Simulation summary

optB88-vdW//rev-vdW-DF2 run on elementary step SiH2Cl2* → SiH2Cl* + Cl* at the Co/Si-terminated (110) surface of CoSi2 (remark: the same calculation in rev-vdW-DF2 missed its lab check; it probably has a faster way to split) finished: activation barrier from the adsorbed reactant = 0.48 eV, energy of the transition state relative to the gas-phase reactant = -0.02 eV
RPBE//rev-vdW-DF2 run on H transfer from adsorbed CH2CHCH to the Ni/Si-terminated NiSi(010) surface (unit cell with b < a < c) to give CHCHCH* and H* finished: activation barrier from the adsorbed reactant = 0.97 eV
RPBE//rev-vdW-DF2 run on the reaction RuF5* → RuF4* + F* on Ru/Si-terminated CsCl-type RuSi(110) precovered with 7.2 CH3 per nm², 0.97 nm² cell (remark: the surface itself rearranges; the layer rearranges into a higher form than its reference, and a lower one may exist; the saddle has no imaginary mode on a rigid slab; the saddle is mainly another motion than the bond's breaking) finished: activation barrier from the adsorbed reactant = 0.47 eV
r²SCAN+rVV10//rev-vdW-DF2 run on elementary step COH* → CO* + H* at the Al/Ru-terminated (110) surface of RuAl (remark: the same calculation in rev-vdW-DF2 missed its lab check; the slab's lower magnetic state isn't used) finished: activation barrier from the adsorbed reactant = 0.95 eV
RPBE//rev-vdW-DF2 run on the reaction Ir(CH2CH)* → Ir* + CH2CH* on Ir(100) finished: activation barrier from the adsorbed reactant = 0.66 eV
r²SCAN+rVV10//rev-vdW-DF2 run on CH2CC(ads) → CHCC(ads) + H(ads) on Al-terminated NiAl(100) (remark: the same calculation in rev-vdW-DF2 missed its lab check) finished: activation barrier from the adsorbed reactant = 1.57 eV
rev-vdW-DF2 run on elementary step NH2* → NH* + H* at the Si/Ti-terminated (0001) surface of Ti5Si3 (remark: this method missed its lab check; the program warned about an electronic state) finished: activation barrier from the adsorbed reactant = 0.42 eV
r²SCAN+rVV10//rev-vdW-DF2 run on the reaction Hf(CH3O)(MeCp)2(CH3)* → Hf(CH3O)(MeCp)2(CH2)* + H* on Hf/N-terminated HfN(100) (remark: the same calculation in rev-vdW-DF2 missed its lab check) finished: activation barrier from the adsorbed reactant = 1.10 eV, energy of the transition state relative to the gas-phase reactant = -1.75 eV
RPBE//rev-vdW-DF2 run on AlCl4* → AlCl3* + Cl* on Al/Cu-terminated θ-CuAl2(101) finished: activation barrier from the adsorbed reactant = 0.30 eV
optB88-vdW//rev-vdW-DF2 run on reaction SiH3N(CH3)2* → N(CH3)2* + SiH3* on Si-terminated tetragonal MoSi2(112) precovered with 3.6 (Cp) per nm², simulation cell of 1.65 nm² in the surface plane (remark: the same calculation in rev-vdW-DF2 missed its lab check on clean surfaces' barriers; the layer rearranges into a higher form than its reference, and a lower one may exist; the search may have missed a lower arrangement of the layer) finished: activation barrier from the adsorbed reactant = 1.54 eV, energy of the transition state relative to the gas-phase reactant = 1.00 eV
RPBE//rev-vdW-DF2 run on reaction Zr(CH3)Cp2* → ZrCp2* + CH3* on Al-terminated D023-ZrAl3(110) finished: activation barrier from the adsorbed reactant = 0.44 eV
RPBE//rev-vdW-DF2 run on the reaction Rh(acac)(cod)* → Rh(cyclo[CH2CH2CHCHCH2CHCHCH])(acac)* + H* on Rh(111) precovered with 11.4 Al per nm², 1.57 nm² cell, acac: acetylacetonate, cod: 1,5-cyclooctadiene (remark: a bond is so stretched that an adsorbate may be little more than its pieces; the layer has a lower arrangement that the search missed; the search may have missed a lower arrangement of the layer) finished: activation barrier from the adsorbed reactant = 1.67 eV
r²SCAN+rVV10//rev-vdW-DF2 run on reaction Ru(CH2CHCH2)2(cod)* → Ru(CH2CHCH2)2* + cod* on Ru(0001) precovered with 10.1 H per nm², 1.59 nm² cell, cod: 1,5-cyclooctadiene (remark: the same calculation in rev-vdW-DF2 missed its lab check on clean surfaces' barriers; the search may have missed a lower arrangement of the layer; DFT didn't follow the whole path) finished: activation barrier from the adsorbed reactant = 1.65 eV, energy of the transition state relative to the gas-phase reactant = 0.02 eV
r²SCAN+rVV10//rev-vdW-DF2 run on loss of one O atom from adsorbed MoOCl4 to the Mo(110) surface, leaving MoCl4* and O*, at a CO precoverage of 10.7 per nm², simulation cell of 1.12 nm² in the surface plane (remark: the same calculation in rev-vdW-DF2 missed its lab check on clean surfaces' barriers; a pose with a barely broken bond is lower; an adsorbed state may be short-lived; it may split as it lands; the layer rearranges into a higher form than its reference, and a lower one may exist; only an estimate, as no saddle converged; the top lies below the separated reactants or products) finished: activation barrier from the adsorbed reactant = -0.46 eV
r²SCAN+rVV10//rev-vdW-DF2 run on reaction Hf(MeCp)* → Hf(cyclo[C(CH2)CHCHCHCH])* + H* on Si-terminated HfSi(210) (axes b < c < a) (remark: the same calculation in rev-vdW-DF2 missed its lab check; the barrier may be too low, as DFT didn't follow the whole path) finished: activation barrier from the adsorbed reactant = 0.73 eV
r²SCAN+rVV10//rev-vdW-DF2 run on Si3H8* dissociation into SiH3SiH2SiH2* and H* on Si-terminated TaSi2(10-12) with 15.7 preadsorbed F atoms per nm², simulation cell of 1.53 nm² in the surface plane (remark: the same calculation in rev-vdW-DF2 missed its lab check on clean surfaces' barriers; the surface itself rearranges; the layer rearranges into a lower form than its reference; an adsorbed state may be short-lived; it may split as it lands; the layer has a lower arrangement that the search missed; counts from the reactant's rearranged layer; the search may have missed a lower arrangement of the layer; may include a further rebuilding of the surface) finished: activation barrier from the adsorbed reactant = 0.93 eV
rev-vdW-DF2 run on reaction PtO(cod)* → Pt(cod)* + O* on Pt(111), cod: 1,5-cyclooctadiene (remark: this method missed its lab check) finished: activation barrier from the adsorbed reactant = 0.12 eV
RPBE//rev-vdW-DF2 run on SiH3Cl(ads) → SiH2Cl(ads) + H(ads) on iPr-dad-precovered (0.6 nm⁻²) Co/Si-terminated CoSi(100), 1.56 nm² cell, iPr-dad: 1,4-diisopropyl-1,4-diazabutadiene (remark: it may split as it lands) finished: activation barrier from the adsorbed reactant = 0.34 eV
optB88-vdW//rev-vdW-DF2 run on Si3H8(ads) → SiH3SiHSiH3(ads) + H(ads) on Ni-terminated δ-Ni2Si(100) (axes b < a < c), Cl-precovered at 5.7 nm⁻², simulation cell of 1.05 nm² in the surface plane (remark: the same calculation in rev-vdW-DF2 missed its lab check on clean surfaces' barriers; an adsorbed state may be short-lived; it may split as it lands) finished: activation barrier from the adsorbed reactant = 0.41 eV
r²SCAN+rVV10//rev-vdW-DF2 run on surface Al(CH3)2Cl splitting into Al(CH3)Cl and CH3, all adsorbed, on Al/Co-terminated CoAl(110) precovered with 3.3 PF3 per nm², simulation cell of 0.91 nm² in the surface plane (remark: the same calculation in rev-vdW-DF2 missed its lab check on clean surfaces' barriers; an adsorbate has partly split; the slab's lower magnetic state isn't used) finished: activation barrier from the adsorbed reactant = 0.22 eV
r²SCAN+rVV10//rev-vdW-DF2 run on reaction Cu(hfac)(vtms)* → Cu(CF3C(O)CC(CF3)O)(vtms)* + H* on Cu(111), hfac: hexafluoroacetylacetonate, vtms: vinyltrimethylsilane, SiC5H12 (remark: the same calculation in rev-vdW-DF2 missed its lab check) finished: activation barrier from the adsorbed reactant = 2.02 eV, energy of the transition state relative to the gas-phase reactant = 0.33 eV
rev-vdW-DF2 run on AlCl2F(ads) → AlClF(ads) + Cl(ads) on Al-terminated Ni2Al3(10-11) (remark: this method missed its lab check) finished: activation barrier from the adsorbed reactant = 0.47 eV, energy of the transition state relative to the gas-phase reactant = -2.10 eV
r²SCAN+rVV10//rev-vdW-DF2 run on SiClF3(ads) → SiClF2(ads) + F(ads) on clean Si-terminated ZrSi2(021), axes c < a < b (remark: the same calculation in rev-vdW-DF2 missed its lab check; the saddle is mainly another motion than the bond's breaking) finished: activation barrier from the adsorbed reactant = 0.38 eV, energy of the transition state relative to the gas-phase reactant = 0.10 eV